Simulation summary

Compound & Symmetry & Case & Theory & Remark & Result & observed \\
\hline
Cs$_{2}$NaLi$_{2}$Br$_{5}$ (cesium sodium lithium bromide) & P1 & uniaxial [100] strain of -3% & DFT-HSE06 & - & computed lowest direct band-gap energy E$_{dir}$ 5.511 eV & - \\
C2H6Cd & P21/c & at 2 GPa & r2SCAN+D3(BJ)-ATM & - & computed bandgap energy 4.2 eV & - \\
Ca-Pt-In-Sn compound CaPtInSn & Cmc2$_{1}$ & under an applied pressure of 2 GPa & DFT-r2SCAN & - & Debye temperature (elastic) 255.4 K & - \\
Sr$_{2}$CdO$_{3}$ (strontium cadmium oxide) & I4/mmm & - & DFT (LDA) & doubtful & reciprocal of the direction-averaged inverse hole effective mass 1.290 m_e & - \\
Cd$_{3}$Zn$_{3}$S$_{2}$Te$_{4}$ & P3m1 & - & Stillinger-Weber (force field) & - & C$_{44}$ 23.40 GPa; Poisson's ratio (Hill) 0.309; isotropic aggregate V$_{P}$ 3.968 km/s; polycrystalline transverse sound velocity 2.086 km/s; Debye temperature (elastic) 229.2 K & - \\
hexagonal Mn3Ge & P63/mmc & -0.75% uniaxial strain along [0001] & PBEsol+DMFT & - & highest long-lived on-site d-electron moment in the paramagnetic (PM) phase 3.080 μ_B; largest unscreened (instantaneous) d-shell local moment 3.365 μ_B & - \\
BaSr2Ti3O9 & P4/mmm & +3% biaxial strain in the (100) plane, other dimensions held & DFT-PBEsol & - & lowest zone-centre optic mode frequency (negative when imaginary) -259.6 1/cm; mean high-frequency relative permittivity 6.629; n$_{avg}$ (long-wavelength limit, mean over directions) 2.575 & - \\
wurtzite MgS & - & - & LDA+SOC & - & computed lowest direct band-gap energy E$_{dir}$ 3.200 eV & - \\
CaPdCl$_{4}$ (calcium palladium chloride) & I4/mcm & - & DFT-HSE06 & - & E$_{f}$ -1.6 eV/atom & - \\
MgCu$_{5}$S$_{5}$Se & P3m1 & (0001) biaxial strain, ε = -1.5% & DFT-r2SCAN & - & lattice strain perpendicular to the (0001) planes 1.631 % & - \\
Li$_{2}$TeCl$_{6}$ & P$\bar{3}$1m & uniaxial [1$\bar{1}$00] strain of +4.5% & PBEsol+D3(BJ) & - & total energy per atom referenced to zero strain 4.373 meV per atom; uniaxial stress (+ tensile, − compressive) 1.728 GPa & - \\
TaNb2MoCo8 & P3m1 & - & HISS & doubtful: the cell isn't fully relaxed & magnetic moment per atom 1.6 μB/atom & - \\
L12 Pt$_{3}$Sn & Pm$\bar{3}$m & uniaxial [111] strain of -1% & vdW-DF-cx & - & near-Fermi-level density of states (DOS, window half-width ≈ 0.2 eV) 0.309 states/eV per atom; average electron speed at the Fermi level 2.999 10⁵ m/s; total energy per atom referenced to zero strain 1.047 meV per atom; uniaxial stress (+ tensile, − compressive) -2.028 GPa & - \\
α-AgGaO2 & R-3m & +0.8% uniaxial strain along [0001] & WC & - & total energy per atom referenced to zero strain 0.939 meV per atom; uniaxial stress (+ tensile, − compressive) 3.054 GPa & - \\
AlFe$_{2}$Si (aluminum iron silicide) & Fm$\bar{3}$m & - & PET-OMat-S (machine-learned potential) & - & E$_{f}$ -0.5 eV/atom & - \\
SiS$_{2}$ & P6$_{3}$22 & - & RPA@r2SCAN & - & E$_{f}$ -0.5 eV/atom & SiS2 (Ibam): formation enthalpy = -250.6 kJ/mol, or -0.8658 eV/atom (298 K) \\
W$_{2}$RuPd$_{2}$Si$_{4}$ (tungsten ruthenium palladium silicide) & P3m1 & - & DFT-r2SCAN & - & K$_{0}$ 172 GPa & - \\
CaPdO$_{3}$ (calcium palladium oxide) & P6$_{3}$/mmc & under an applied pressure of 4 GPa & DFT-HSE06 & - & length of lattice vector a 5.194 Å; lattice constant c 5.223 Å; crystallographic density D$_{x}$ 5.294 g cm⁻³; mean nearest-neighbour distance 2.096 Å; smallest first-neighbour distance of oxygen 1.971 Å; maximum first-shell bond length around oxygen 1.971 Å & - \\
Cs$_{2}$NaP (cesium sodium phosphide) & P6$_{3}$/mmc & - & DFT-r2SCAN & without LO-TO splitting & highest optical phonon frequency at Γ 177 1/cm & - \\
Hf$_{5}$Se$_{4}$ (hafnium selenide) & I4/m & - & r2SCAN+SOC & - & near-Fermi-level density of states (DOS, window half-width ≈ 0.2 eV) 0.432 states/eV per atom & - \\
TiTaCr$_{2}$C$_{4}$ (titanium tantalum chromium carbide) & R$\bar{3}$m & keeping the ZrTaCr$_{2}$C$_{4}$ lattice & DFT-r2SCAN & - & magnetic moment per atom 0.6 μB/atom & - \\
CuS$_{2}$O$_{7}$ & P$\bar{1}$ & under an applied pressure of 9 GPa & DFT-PBEsol & doubtful: the cell isn't fully relaxed & V/N 11 Å³ per atom & - \\
Zr3SiO8 & I-42m & - & AM05 & - & average electron effective mass 1.46 m_e & - \\
Ba-Rh-Au compound Ba$_{4}$RhAu & C2/m & - & MACE-MPA-0 (machine-learned potential) & - & E$_{f}$ -0.4 eV/atom & - \\
Pb$_{2}$MgSn$_{2}$Te$_{5}$ (lead magnesium tin telluride) & R$\bar{3}$m & - & TPSS & - & reciprocal of the direction-averaged inverse hole effective mass 0.128 m_e & - \\
PtGeNiSi$_{3}$ & Pm & - & r2SCAN+rVV10 & - & near-Fermi-level density of states (DOS, window half-width ≈ 0.4 eV) 0.278 states/eV per atom & - \\
Ga$_{6}$As$_{3}$P$_{2}$Sb & Cm & uniaxially strained by +3% along [001], zero transverse strain & DFT-r2SCAN & - & mean nearest-neighbour distance 2.446 Å; smallest first-neighbour distance of arsenic 2.388 Å; maximum first-shell bond length around arsenic 2.624 Å & - \\
SnI2O3S2 & P3121 & - & HSE06+D3(BJ) & - & computed lowest direct band-gap energy E$_{dir}$ 2.076 eV & - \\
Gd-Sn compound GdSn$_{3}$ & P4/mmm & uniaxially strained by -1.5% along [110], zero transverse strain & MS0 & - & near-Fermi-level density of states (DOS, window half-width ≈ 0.4 eV) 0.497 states/eV per atom; maximum spin magnetic moment on a single atom 6.919 μ_B & - \\
Mg$_{2}$GeO$_{4}$ & C2/m & keeping the Mg$_{2}$SnO$_{4}$ lattice & DFT-PBEsol & - & imaginary refractive index (589 nm) 0.000 & - \\
Cd$_{6}$SSe$_{2}$Te$_{3}$ & Pm & - & Stillinger-Weber (force field) & without LO-TO splitting & highest optical phonon frequency at Γ 347 1/cm & - \\
HfAgSi$_{2}$ (hafnium silver silicide) & P4/nmm & - & HSE03+SOC & - & near-Fermi-level density of states (DOS, window half-width ≈ 0.2 eV) 0.392 states/eV per atom & - \\